Computed values

r2SCAN+rVV10 predicts that a loss peak (mostly the O-H stretch of weakly hydrogen-bonded OH bonded to Si; the higher in wavenumber of 2 such) in the infrared difference spectrum (after less before, reacting groups only, field normal to the surface, 20 cm-1 line width) of the step Ru(chd)(CO)3 → Ru(chd)(CO)2* + CO (chd = 1,3-cyclohexadiene) on α-cristobalite SiO2(101) with 4.9 single silanols per nm² (1.6 nm² cell) (remark: such values missed their lab check in r2SCAN+rVV10; the product may have lower forms) has a harmonic frequency of 3780 cm⁻¹. DFT (PBEsol) predicts that the band of the bend of OH bonded to Hf (one mode per cell) at the reacting site before the step O-H* + AlMe3 → O-AlMe2* + CH4 on hydroxylated monoclinic HfO2(-111), with 2.3 terminal OH and 2.3 bridging OH per nm² (1.3 nm² cell) (remark: such values missed their lab check in r2SCAN+rVV10) has a harmonic frequency of 685 cm⁻¹.